Relaxed structures from a DFT study of these cases:
- HfCl4 adsorbed on a full inhibitor layer of butanethiol (bound by BuSH + OH* → C4H9S* + H2O; 5.8 per nm²) on hydroxylated hexagonal La2O3(0001), with 10.0 OH per nm²
- the reaction O-H* + HfCl4 → O-HfCl3* + HCl at a full inhibitor layer of butanethiol (bound by BuSH + OH* → C4H9S* + H2O; 5.8 per nm²) on hydroxylated hexagonal La2O3(0001), with 10.0 OH per nm²
- the reaction HfCl4 → HfCl3* + Cl* at a full inhibitor layer of butanethiol (bound by BuSH + OH* → C4H9S* + H2O; 5.8 per nm²) on hydroxylated hexagonal La2O3(0001), with 10.0 OH per nm²
- the reaction [C4H9S]* + HfCl4 → Cl* + [C4H9S]HfCl3 at a full inhibitor layer of butanethiol (bound by BuSH + OH* → C4H9S* + H2O; 5.8 per nm²) on hydroxylated hexagonal La2O3(0001), with 10.0 OH per nm²
- HfCl4 adsorbed on a full inhibitor layer of butanethiol (bound by BuSH + OH* → C4H9S* + H2O; 5.8 per nm²), less one molecule per cell, on hydroxylated hexagonal La2O3(0001), with 10.0 OH per nm²
- the reaction HfCl4 → HfCl3* + Cl* at a full inhibitor layer of butanethiol (bound by BuSH + OH* → C4H9S* + H2O; 5.8 per nm²), less one molecule per cell, on hydroxylated hexagonal La2O3(0001), with 10.0 OH per nm²
- the reaction O-H* + HfCl4 → O-HfCl3* + HCl at a full inhibitor layer of butanethiol (bound by BuSH + OH* → C4H9S* + H2O; 5.8 per nm²), less one molecule per cell, on hydroxylated hexagonal La2O3(0001), with 10.0 OH per nm²
- the reaction [C4H9S]* + HfCl4 → Cl* + [C4H9S]HfCl3 at a full inhibitor layer of butanethiol (bound by BuSH + OH* → C4H9S* + H2O; 5.8 per nm²), less one molecule per cell, on hydroxylated hexagonal La2O3(0001), with 10.0 OH per nm²

They can include metastable forms and reference structures, such as a clean host or a free molecule. Learned potentials proposed many of the starting structures, and made any amorphous part.

A slab (C28Cl4H68HfLa36O53S7), relaxed in r2SCAN+rVV10 with the first 45 atoms held:
197
Lattice="11.7859 0 0 -5.893 10.2069 0 0 0 35" pbc="T T F"
O 1.963 1.134 6
O 5.891 1.134 6
O 9.82 1.134 6
O -0.001 4.536 6
O 3.927 4.536 6
O 7.856 4.536 6
O -1.966 7.938 6
O 1.963 7.938 6
O 5.891 7.938 6
La -0.001 2.267 6.603
La 3.928 2.267 6.603
La 7.856 2.267 6.603
La -1.965 5.67 6.603
La 1.963 5.67 6.603
La 5.892 5.67 6.603
La -3.93 9.072 6.603
La -0.001 9.072 6.603
La 3.928 9.072 6.603
O 3.926 0 8.106
O 7.855 0 8.106
O 11.784 0 8.106
O 1.962 3.402 8.106
O 5.891 3.402 8.106
O 9.82 3.402 8.106
O -0.002 6.805 8.106
O 3.926 6.805 8.106
O 7.855 6.805 8.106
La 1.96 1.131 9.585
La 5.888 1.131 9.585
La 9.817 1.131 9.585
La -0.005 4.533 9.585
La 3.924 4.533 9.585
La 7.853 4.533 9.585
La -1.969 7.936 9.585
La 1.96 7.936 9.585
La 5.888 7.936 9.585
O -0.004 2.265 10.241
O 3.924 2.265 10.241
O 7.853 2.265 10.241
O -1.968 5.668 10.241
O 1.96 5.668 10.241
O 5.889 5.668 10.241
O -3.933 9.07 10.241
O -0.004 9.07 10.241
O 3.924 9.07 10.241
O 5.89 1.061 12.015
O 1.91 1.173 12.032
O 9.865 1.167 12.025
O 5.89 7.9 11.959
O 3.965 4.583 12.07
O 7.808 4.568 12.072
O -1.909 7.916 12.122
O 1.901 7.899 12.123
O 0 4.553 12.304
La 3.9 2.247 12.676
La 7.879 2.233 12.676
La -2.047 5.654 12.74
La 5.893 5.743 12.694
La -3.99 9.105 12.724
La 0.003 9.096 12.671
La 3.977 9.098 12.726
La -0.01 2.183 12.843
La 2.035 5.644 12.763
O 5.882 9.944 13.983
O 5.887 2.856 14.095
O 2.472 3.329 14.334
O 9.332 3.295 14.319
O -3.98 7.141 14.263
O 3.959 7.163 14.314
O 8.088 0.2 14.405
O 3.722 0.278 14.42
H 5.88 3.659 14.665
O -1.668 5.918 15.136
O 0.009 8.715 15.094
O 5.88 5.236 15.211
O 1.637 5.922 15.206
O 0.001 2.275 15.45
La 5.924 7.788 15.634
La 5.857 0.875 15.691
La 9.685 1.36 15.842
La 8.093 4.736 15.764
La 3.707 4.783 15.814
La 2.123 1.424 15.858
La -2.056 8.048 15.902
La 2.079 8.092 15.902
La -0.02 4.565 16.029
O 7.466 2.532 16.444
O 4.356 2.583 16.529
O 4.273 9.314 16.535
O -4.249 9.364 16.504
H 7.497 2.391 17.403
H -4.04 9.338 17.45
H 4.18 2.492 17.475
H 4.169 9.265 17.496
S 0.003 6.92 17.76
S 7.833 6.607 17.885
S 4.149 6.823 17.908
S 7.682 0.198 17.992
S -1.852 3.473 18.01
S 1.859 3.538 18.116
S -1.866 10.124 18.066
H 0.191 1.849 18.541
H 4.296 4.465 18.525
H 1.846 1.164 18.675
C 1.204 2.025 18.918
C 4.681 5.41 18.929
H 5.773 5.377 18.879
H 6.382 7.96 19.245
H 2.342 8.4 19.222
H 8.071 2.622 19.283
H -1.546 6.051 19.315
H 5.608 1.166 19.395
C 8.77 3.456 19.422
H 8.212 4.395 19.391
C -0.714 6.751 19.424
C -4.369 7.619 19.362
H -3.703 8.487 19.355
C 1.762 9.3 19.443
C 4.564 0.87 19.538
H 3.951 1.777 19.565
H 0.726 8.991 19.581
H -1.138 7.724 19.687
H 0.543 5.231 20.254
C 1.164 2.172 20.431
C 4.189 5.532 20.359
H 3.095 5.558 20.359
H 9.22 0.131 20.477
C 0.253 6.261 20.486
H 1.175 6.848 20.458
H 6.942 5.955 20.628
H 1.235 0.05 20.738
H 0.524 3.019 20.693
H -3.179 6.49 20.747
C 7.575 6.845 20.661
C 2.308 9.988 20.679
C 4.401 0.098 20.84
H -0.377 0.716 20.814
H 9.983 2.323 20.786
H 2.167 2.417 20.798
C 9.484 3.297 20.754
H 4.33 3.438 20.756
H -1.513 4.051 20.829
H 4.535 6.484 20.781
H -0.82 9.442 20.835
H 7.607 0.677 20.892
H -2.508 9.9 20.9
C 0.662 0.905 21.11
H 5.77 4.323 21.195
C 4.676 4.37 21.211
H 2.943 8.198 21.691
H 6.194 8.053 21.794
H 7.743 2.677 21.866
C 8.535 3.432 21.941
H 8.035 4.402 21.889
H -1.327 5.834 21.895
C -0.359 6.348 21.882
C 7.217 7.668 21.893
H -3.918 8.547 21.947
C 2.312 9.072 21.897
H 5.642 1.457 21.968
C 4.679 0.942 22.079
H -0.583 7.396 22.117
H 1.301 8.682 22.06
H 3.924 1.73 22.156
C 0.772 0.986 22.625
C 4.179 4.455 22.645
H 3.091 4.365 22.685
H 0.717 4.691 22.767
H 1.812 1.119 22.932
H 0.207 1.837 23.014
C 0.545 5.756 22.953
H 1.52 6.251 22.96
H 3.814 10.16 23.016
H 0.395 0.083 23.111
H 4.449 5.417 23.09
H 6.708 5.982 23.168
C 7.35 6.867 23.183
C 2.798 9.78 23.153
C 9.246 3.303 23.281
H 4.61 3.66 23.258
H -3.408 6.523 23.326
H -0.416 9.574 23.342
C 4.68 0.115 23.358
H 8.051 0.426 23.394
H 9.716 2.323 23.385
H -1.756 4.058 23.383
H -2.161 9.791 23.484
H 0.115 5.854 23.953
H 2.805 9.112 24.016
H 8.551 3.428 24.115
H 7.072 7.464 24.054
H 4.831 0.742 24.239
Cl 2.324 2.961 25.421
Cl 3.348 6.614 25.605
Cl 5.992 3.896 25.904
Hf 3.8 4.476 26.335
Cl 3.508 4.441 28.613

A slab (C28Cl4H68HfLa36O53S7), relaxed in r2SCAN+rVV10 with the first 45 atoms held:
197
Lattice="11.7859 0 0 -5.893 10.2069 0 0 0 35" pbc="T T F"
O 1.963 1.134 6
O 5.891 1.134 6
O 9.82 1.134 6
O -0.001 4.536 6
O 3.927 4.536 6
O 7.856 4.536 6
O -1.966 7.938 6
O 1.963 7.938 6
O 5.891 7.938 6
La -0.001 2.267 6.603
La 3.928 2.267 6.603
La 7.856 2.267 6.603
La -1.965 5.67 6.603
La 1.963 5.67 6.603
La 5.892 5.67 6.603
La -3.93 9.072 6.603
La -0.001 9.072 6.603
La 3.928 9.072 6.603
O 3.926 0 8.106
O 7.855 0 8.106
O 11.784 0 8.106
O 1.962 3.402 8.106
O 5.891 3.402 8.106
O 9.82 3.402 8.106
O -0.002 6.805 8.106
O 3.926 6.805 8.106
O 7.855 6.805 8.106
La 1.96 1.131 9.585
La 5.888 1.131 9.585
La 9.817 1.131 9.585
La -0.005 4.533 9.585
La 3.924 4.533 9.585
La 7.853 4.533 9.585
La -1.969 7.936 9.585
La 1.96 7.936 9.585
La 5.888 7.936 9.585
O -0.004 2.265 10.241
O 3.924 2.265 10.241
O 7.853 2.265 10.241
O -1.968 5.668 10.241
O 1.96 5.668 10.241
O 5.889 5.668 10.241
O -3.933 9.07 10.241
O -0.004 9.07 10.241
O 3.924 9.07 10.241
O 5.89 1.061 12.017
O 1.909 1.17 12.032
O 9.866 1.166 12.024
O 5.888 7.901 11.959
O 3.965 4.584 12.073
O 7.807 4.567 12.071
O -1.911 7.917 12.121
O 1.902 7.898 12.12
O -0.001 4.552 12.304
La 3.897 2.247 12.676
La 7.881 2.233 12.677
La -2.047 5.653 12.736
La 5.895 5.742 12.696
La -3.993 9.103 12.724
La 0.004 9.094 12.672
La 3.976 9.099 12.729
La -0.011 2.183 12.849
La 2.034 5.644 12.763
O 5.877 9.946 13.991
O 5.884 2.866 14.087
O 2.463 3.324 14.33
O 9.34 3.294 14.313
O -3.989 7.137 14.26
O 3.954 7.18 14.331
O 8.093 0.197 14.401
O 3.72 0.274 14.422
H 5.879 3.671 14.656
O -1.671 5.92 15.128
O 0.013 8.711 15.091
O 5.875 5.236 15.207
O 1.64 5.92 15.203
O 0 2.267 15.453
La 5.92 7.784 15.646
La 5.856 0.877 15.68
La 9.686 1.349 15.842
La 8.095 4.739 15.757
La 3.706 4.774 15.817
La 2.119 1.418 15.859
La -2.056 8.051 15.899
La 2.08 8.089 15.908
La -0.021 4.561 16.016
O 7.463 2.538 16.429
O 4.355 2.576 16.523
O -4.246 9.359 16.509
O 4.272 9.306 16.568
H 7.494 2.412 17.39
H 4.187 2.473 17.469
H -4.032 9.335 17.453
H 4.18 9.252 17.529
S -0.007 6.915 17.747
S 7.836 6.599 17.882
S 4.153 6.789 17.933
S 7.669 0.225 17.973
S -1.843 3.461 18.005
S 1.86 3.56 18.096
S -1.863 10.123 18.065
H 0.234 1.841 18.548
H 4.317 4.434 18.555
H 1.903 1.204 18.712
C 1.239 2.053 18.931
H 5.784 5.359 18.918
C 4.692 5.381 18.964
H 2.355 8.388 19.127
H 6.38 7.953 19.232
H 8.058 2.641 19.266
H -1.554 6.052 19.307
H -3.707 8.489 19.339
H 5.595 1.209 19.373
C 8.776 3.456 19.414
H 8.24 4.408 19.39
C -0.717 6.747 19.414
C -4.37 7.618 19.352
C 1.784 9.285 19.384
C 4.571 0.861 19.54
H 0.753 8.97 19.539
H 3.918 1.738 19.607
H -1.135 7.722 19.682
H 0.533 5.218 20.237
H 9.274 0.082 20.403
C 1.174 2.238 20.438
H 3.099 5.504 20.393
C 4.194 5.497 20.394
H 1.179 6.828 20.432
C 0.252 6.25 20.47
H 6.938 5.972 20.64
C 2.372 9.925 20.627
H 0.469 3.039 20.673
C 9.476 3.269 20.75
H -3.18 6.498 20.745
C 7.577 6.857 20.658
H 1.44 0.149 20.825
C 4.487 0.06 20.833
H -0.233 0.65 20.8
H 9.959 2.286 20.777
H 2.152 2.568 20.808
H 4.383 3.408 20.81
H -1.511 4.01 20.844
H 4.524 6.456 20.812
H -0.668 9.461 20.813
H 7.676 0.6 20.909
H -2.384 9.781 20.902
C 0.766 0.951 21.141
H 5.799 4.332 21.237
C 4.704 4.352 21.259
H 3.011 8.063 21.478
H 7.695 2.684 21.813
H 6.212 8.094 21.783
C 2.432 8.94 21.787
C 8.512 3.407 21.923
H 8.047 4.396 21.886
H -1.316 5.83 21.893
C -0.348 6.344 21.871
C 7.232 7.699 21.882
H -3.893 8.57 21.92
H 5.645 1.483 21.969
H 1.424 8.575 22.011
C 4.714 0.913 22.076
H -0.57 7.394 22.102
H 3.915 1.657 22.155
C 0.789 1.081 22.657
C 4.215 4.436 22.697
H 3.135 4.284 22.754
H 0.74 4.694 22.756
H 4.043 9.951 22.837
C 0.562 5.758 22.941
H 1.536 6.255 22.943
H 1.789 1.349 23.01
H 0.103 1.861 22.996
C 3.047 9.547 23.036
H 4.428 5.419 23.125
H 0.504 0.149 23.151
H 6.697 6.052 23.193
C 7.366 6.915 23.18
C 4.763 0.077 23.347
C 9.19 3.219 23.273
H 4.694 3.687 23.332
H -3.399 6.544 23.306
H -0.296 9.578 23.322
H 8.323 0.148 23.437
H 9.62 2.219 23.361
H -1.786 3.94 23.408
H -2.048 9.702 23.47
H 3.158 8.778 23.809
H 0.134 5.857 23.941
H 7.125 7.533 24.048
H 8.485 3.351 24.097
H 4.886 0.7 24.235
Cl 4.382 6.987 25.733
Cl 10.366 0.58 25.999
Cl 1.124 8.918 26.118
Hf 3.372 8.86 26.626
Cl 3.546 8.701 28.91

A slab (C28Cl4H68HfLa36O53S7), relaxed in r2SCAN+rVV10 with the first 45 atoms held:
197
Lattice="11.7859 0 0 -5.893 10.2069 0 0 0 35" pbc="T T F"
O 1.963 1.134 6
O 5.891 1.134 6
O 9.82 1.134 6
O -0.001 4.536 6
O 3.927 4.536 6
O 7.856 4.536 6
O -1.966 7.938 6
O 1.963 7.938 6
O 5.891 7.938 6
La -0.001 2.267 6.603
La 3.928 2.267 6.603
La 7.856 2.267 6.603
La -1.965 5.67 6.603
La 1.963 5.67 6.603
La 5.892 5.67 6.603
La -3.93 9.072 6.603
La -0.001 9.072 6.603
La 3.928 9.072 6.603
O 3.926 0 8.106
O 7.855 0 8.106
O 11.784 0 8.106
O 1.962 3.402 8.106
O 5.891 3.402 8.106
O 9.82 3.402 8.106
O -0.002 6.805 8.106
O 3.926 6.805 8.106
O 7.855 6.805 8.106
La 1.96 1.131 9.585
La 5.888 1.131 9.585
La 9.817 1.131 9.585
La -0.005 4.533 9.585
La 3.924 4.533 9.585
La 7.853 4.533 9.585
La -1.969 7.936 9.585
La 1.96 7.936 9.585
La 5.888 7.936 9.585
O -0.004 2.265 10.241
O 3.924 2.265 10.241
O 7.853 2.265 10.241
O -1.968 5.668 10.241
O 1.96 5.668 10.241
O 5.889 5.668 10.241
O -3.933 9.07 10.241
O -0.004 9.07 10.241
O 3.924 9.07 10.241
O 5.888 1.062 12.014
O 1.909 1.171 12.03
O 9.866 1.166 12.025
O 5.892 7.9 11.959
O 3.964 4.582 12.071
O 7.808 4.567 12.072
O -1.908 7.916 12.12
O 1.902 7.9 12.121
O -0.002 4.553 12.302
La 3.898 2.246 12.677
La 7.878 2.232 12.678
La -2.047 5.654 12.74
La 5.892 5.742 12.693
La -3.989 9.104 12.724
La 0.004 9.096 12.674
La 3.979 9.098 12.728
La -0.01 2.185 12.846
La 2.034 5.646 12.764
O 5.886 9.945 13.986
O 5.884 2.857 14.095
O 2.465 3.325 14.332
O 9.331 3.291 14.318
O -3.976 7.139 14.261
O 3.959 7.164 14.309
O 8.085 0.2 14.405
O 3.722 0.276 14.421
H 5.881 3.666 14.659
O -1.666 5.911 15.137
O 0.008 8.709 15.094
O 5.879 5.233 15.207
O 1.64 5.918 15.206
O -0.002 2.27 15.451
La 5.924 7.784 15.634
La 5.853 0.873 15.694
La 9.684 1.355 15.843
La 8.095 4.731 15.764
La 3.709 4.773 15.811
La 2.116 1.414 15.857
La -2.054 8.041 15.906
La 2.078 8.087 15.903
La -0.017 4.56 16.032
O 7.46 2.53 16.445
O 4.348 2.574 16.527
O 4.274 9.31 16.534
O -4.246 9.354 16.507
H 7.493 2.391 17.404
H 4.168 2.478 17.472
H -4.037 9.329 17.453
H 4.165 9.265 17.493
S 0.006 6.912 17.763
S 7.833 6.597 17.883
S 4.147 6.818 17.901
S 7.683 0.191 17.993
S -1.855 3.469 18.007
S 1.857 3.529 18.117
S -1.866 10.118 18.072
H 0.186 1.841 18.535
H 4.301 4.458 18.512
H 1.841 1.154 18.669
C 1.2 2.015 18.914
C 4.677 5.405 18.921
H 5.769 5.377 18.88
H 6.385 7.955 19.236
H 2.332 8.393 19.226
H 8.074 2.611 19.285
H -1.55 6.048 19.315
H 5.607 1.156 19.405
C 8.768 3.449 19.421
H 8.206 4.385 19.388
C -0.719 6.748 19.425
C -4.369 7.609 19.358
H -3.697 8.474 19.355
C 1.756 9.296 19.444
C 4.562 0.862 19.545
H 3.952 1.771 19.569
H 0.719 8.992 19.582
H -1.145 7.723 19.682
H 0.531 5.231 20.273
H 3.075 5.539 20.333
C 4.17 5.522 20.346
C 1.157 2.156 20.427
H 9.22 0.12 20.483
C 0.242 6.264 20.495
H 1.166 6.847 20.466
H 6.929 5.945 20.62
H 1.22 0.032 20.727
H 0.521 3.005 20.693
H 4.338 3.428 20.739
C 7.563 6.834 20.658
C 2.305 9.982 20.682
C 4.394 0.094 20.85
H -0.389 0.704 20.804
H 9.992 2.328 20.785
H 2.161 2.394 20.797
C 9.485 3.298 20.753
H -1.518 4.058 20.827
H -3.193 6.478 20.754
H 4.503 6.476 20.771
H 7.609 0.674 20.895
H -0.829 9.437 20.852
H -2.516 9.898 20.909
C 0.651 0.888 21.102
H 5.751 4.337 21.215
C 4.656 4.365 21.204
H 2.924 8.185 21.691
H 6.177 8.055 21.769
H 7.751 2.662 21.867
C 8.537 3.424 21.941
H 8.027 4.39 21.892
H -1.339 5.848 21.906
C -0.373 6.365 21.889
C 7.193 7.658 21.887
C 2.301 9.064 21.899
H 5.633 1.458 21.972
H -3.932 8.528 21.955
C 4.669 0.946 22.084
H -0.602 7.416 22.109
H 1.287 8.684 22.06
H 3.915 1.736 22.151
C 0.759 0.963 22.617
H 3.035 4.321 22.638
C 4.12 4.441 22.624
H 0.704 4.725 22.805
H 1.801 1.086 22.924
H 0.203 1.82 23.006
C 0.53 5.793 22.972
H 1.504 6.29 22.971
H 3.812 10.134 23.023
H 0.374 0.064 23.102
H 4.352 5.412 23.07
H 6.632 5.979 23.148
H 4.558 3.659 23.25
C 7.289 6.852 23.177
C 2.792 9.764 23.158
C 9.253 3.298 23.279
H -3.477 6.49 23.337
C 4.666 0.132 23.371
H 8.053 0.417 23.399
H 9.736 2.324 23.375
H -1.759 4.062 23.381
H -0.434 9.588 23.365
H -2.178 9.813 23.502
H 0.097 5.907 23.969
H 7.008 7.453 24.045
H 2.789 9.095 24.02
H 8.561 3.41 24.116
H 4.817 0.768 24.246
Cl 2.287 2.957 25.397
Cl 3.567 6.535 25.666
Cl 6.014 3.615 25.797
Hf 3.885 4.344 26.308
Cl 3.656 4.253 28.591

A slab (C28H68La36O53S7), relaxed in r2SCAN+rVV10 with the first 45 atoms held:
192
Lattice="11.7859 0 0 -5.893 10.2069 0 0 0 32.5" pbc="T T F"
O 1.963 1.134 6
O 5.891 1.134 6
O 9.82 1.134 6
O -0.001 4.536 6
O 3.927 4.536 6
O 7.856 4.536 6
O -1.966 7.938 6
O 1.963 7.938 6
O 5.891 7.938 6
La -0.001 2.267 6.603
La 3.928 2.267 6.603
La 7.856 2.267 6.603
La -1.965 5.67 6.603
La 1.963 5.67 6.603
La 5.892 5.67 6.603
La -3.93 9.072 6.603
La -0.001 9.072 6.603
La 3.928 9.072 6.603
O 3.926 0 8.106
O 7.855 0 8.106
O 11.784 0 8.106
O 1.962 3.402 8.106
O 5.891 3.402 8.106
O 9.82 3.402 8.106
O -0.002 6.805 8.106
O 3.926 6.805 8.106
O 7.855 6.805 8.106
La 1.96 1.131 9.585
La 5.888 1.131 9.585
La 9.817 1.131 9.585
La -0.005 4.533 9.585
La 3.924 4.533 9.585
La 7.853 4.533 9.585
La -1.969 7.936 9.585
La 1.96 7.936 9.585
La 5.888 7.936 9.585
O -0.004 2.265 10.241
O 3.924 2.265 10.241
O 7.853 2.265 10.241
O -1.968 5.668 10.241
O 1.96 5.668 10.241
O 5.889 5.668 10.241
O -3.933 9.07 10.241
O -0.004 9.07 10.241
O 3.924 9.07 10.241
O 5.89 1.062 12.017
O 1.911 1.172 12.032
O 9.865 1.165 12.025
O 5.888 7.901 11.959
O 3.965 4.582 12.071
O 7.808 4.566 12.073
O -1.911 7.917 12.122
O 1.902 7.9 12.122
O -0.001 4.553 12.306
La 3.901 2.248 12.675
La 7.88 2.233 12.675
La -2.047 5.654 12.737
La 5.894 5.742 12.694
La -3.993 9.104 12.723
La 0.003 9.095 12.671
La 3.976 9.099 12.726
La -0.01 2.182 12.845
La 2.034 5.645 12.762
O 5.878 9.948 13.984
O 5.891 2.86 14.093
O 2.472 3.329 14.333
O 9.337 3.293 14.319
O -3.988 7.139 14.259
O 3.954 7.167 14.323
O 8.089 0.198 14.412
O 3.723 0.278 14.425
H 5.875 3.666 14.661
O -1.677 5.92 15.132
O 0.007 8.714 15.092
O 5.875 5.234 15.208
O 1.631 5.922 15.202
O 0.003 2.274 15.452
La 5.92 7.784 15.64
La 5.86 0.877 15.689
La 9.69 1.357 15.844
La 8.09 4.734 15.757
La 3.702 4.784 15.817
La 2.125 1.426 15.856
La -2.059 8.051 15.898
La 2.077 8.092 15.902
La -0.028 4.566 16.02
O 7.47 2.53 16.445
O 4.359 2.586 16.525
O 4.273 9.311 16.543
O -4.246 9.362 16.502
H 7.5 2.391 17.404
H -4.042 9.336 17.448
H 4.194 2.49 17.472
H 4.159 9.261 17.502
S -0.008 6.92 17.754
S 7.821 6.6 17.875
S 4.136 6.816 17.926
S 7.68 0.194 17.998
S -1.849 3.465 18.017
S 1.858 3.561 18.099
S -1.861 10.135 18.064
H 0.218 1.834 18.475
H 4.285 4.468 18.575
H 1.884 1.187 18.657
C 1.216 2.034 18.879
H 5.752 5.391 18.94
C 4.66 5.418 18.977
H 6.375 7.968 19.222
H 2.32 8.404 19.248
H 8.058 2.618 19.27
H -1.572 6.05 19.292
C -4.377 7.626 19.341
H -3.708 8.492 19.327
H 5.61 1.162 19.411
C 8.754 3.453 19.415
H 8.197 4.391 19.374
C -0.744 6.753 19.409
C 4.561 0.878 19.54
C 1.733 9.303 19.452
H 3.96 1.794 19.562
H 0.695 8.992 19.569
H -1.174 7.726 19.664
H 0.505 5.239 20.263
C 1.127 2.182 20.389
H 3.053 5.568 20.384
C 4.147 5.553 20.4
H 9.164 0.146 20.521
C 0.209 6.27 20.486
H 1.131 6.858 20.468
H 0.473 3.025 20.628
H 6.928 5.978 20.626
C 7.567 6.863 20.646
H 1.206 0.062 20.71
H -0.412 0.715 20.717
H -3.189 6.504 20.732
C 2.249 9.996 20.699
C 4.368 0.103 20.836
H 9.938 2.322 20.808
H 2.117 2.434 20.787
C 9.445 3.298 20.76
H 4.316 3.466 20.828
H -1.55 4.049 20.847
H 4.477 6.515 20.813
H -0.863 9.44 20.838
H 7.538 0.682 20.899
H -2.546 9.915 20.872
C 0.612 0.914 21.055
C 4.636 4.41 21.278
H 5.732 4.383 21.275
H 2.868 8.209 21.721
H 7.675 2.696 21.831
H 6.194 8.079 21.778
C 8.47 3.445 21.924
H 7.978 4.419 21.853
H -1.386 5.84 21.875
C -0.424 6.364 21.872
C 7.219 7.701 21.872
H -3.919 8.582 21.907
C 2.229 9.078 21.916
H 5.603 1.427 22.012
C 4.627 0.933 22.089
H 3.888 1.738 22.15
H -0.663 7.412 22.091
H 1.216 8.684 22.052
C 0.66 1.005 22.573
H 3.042 4.359 22.745
C 4.124 4.499 22.709
H 0.657 4.73 22.792
H 1.685 1.161 22.919
H 0.062 1.847 22.931
H 0.283 0.098 23.049
C 0.469 5.794 22.964
H 1.437 6.3 22.981
H 4.342 5.479 23.143
H 3.697 10.167 23.078
H 6.719 6.04 23.18
C 7.37 6.917 23.17
C 2.68 9.782 23.187
C 9.142 3.319 23.284
H 4.583 3.743 23.35
H -3.388 6.567 23.295
C 4.571 0.092 23.358
H 7.923 0.424 23.415
H 9.602 2.337 23.407
H -1.859 4.07 23.403
H -0.539 9.537 23.36
H -2.282 9.784 23.445
H 0.018 5.897 23.954
H 7.119 7.53 24.038
H 2.667 9.11 24.048
H 8.425 3.454 24.097
H 4.703 0.706 24.252
